With DFT-PBE, we obtain for CdPdTe (F4̄3m) a net magnetization of 0.00 μ_B/atom. With RPBE, we obtain for a GdRuSi(0 0 1) slab (P4/nmm) a N adsorption energy (RPBE) of -1.00 eV. With our DFT code (PBEsol), we obtain for SiC: 4H-SiC with 1 C and 1 N added, and 2 Si removed, structure 68ad84 an energy change from the start of -6.77 eV. Calculations on Zn2GeS4 (I-4) with DFT-HSE06 yield a theoretical smallest valence-to-conduction band separation at the same k-point of 3.14 eV. With DFT-r2SCAN, we obtain for AcInGe (I41md) a theoretical density of 7.93 g/cm³, a formation energy with respect to competing phases of 29 meV per atom, an atomisation energy per atom of 3.94 eV per atom and an electronic density of states at the Fermi level N(EF) of 0.29 per eV per atom. With a learned potential, which relaxed it where DFT didn't, we obtain for SrSc₂Rh₃ (Cmcm) a MLIP equilibrium volume V0 of 18.76 Å³ per atom, a formation energy from geometry optimization with a machine learning interatomic potential alone of -0.673 eV per atom and a ΔE_hull from MLFF-only structural relaxation of 105 meV per atom. With DFT-r2SCAN, we obtain for ZnBeS₂ (Pmc2₁) a formation energy per atom of -1.08 eV per atom. Calculations on C-doped Al₁₈Ga₃₀N₄₈ with VASP (PBEsol, Makov-Payne) yield a (+/−) transition level depth of -0.281 eV, an effective Hubbard U of the defect of 0.641 eV and a vertical (optical) ionisation energy of 0.907 eV. Calculations on glaserite-type Cs₃NaMo₂O₈ with DFT-r2SCAN yield a theoretical density of 4.30 g/cm³, a formation energy with respect to competing phases of 4 meV per atom and an atomisation energy per atom of 4.92 eV per atom. With DFT-r2SCAN, we obtain for Co₂GaAl (Fm3̄m) a theoretical density of 7.74 g/cm³, an atomisation energy per atom of 4.33 eV per atom and an electronic density of states at the Fermi level N(EF) of 0.213 per eV per atom. With r2SCAN+rVV10, we obtain for an α-LiAlO₂(101̄7) slab (R3̄m) an E_surf of 1.44 J/m2. Calculations on CaLa₂Ir₂ (Cmmm) with r2SCAN+rVV10 yield an average volume per atom of 27.2 Å³ per atom. With DFT-PBE, we obtain for CsCl-type LiMg an average volume per atom of 20.2 Å³ per atom. With DFT-HSE06, we obtain for Rb₂Sn₂O₃ (Cmcm) a theoretical energy gap of 2.26 eV. With PBE with harmonic transition-state theory and trapping, we obtain for H in Pd-doped Rh (2 ppm Pd, 150 °C, +0.2 GPa) (remark: positive pressure is hydrostatic tension) a log₁₀[D_app/(m² s⁻¹)] of -12.07 and a log10(permeability, mol/(s·m·Pa^0.5)) of -15.00. Calculations on ThNi₂ (P4/nmm) with DFT-PBE yield a formation energy per atom of -0.41 eV per atom.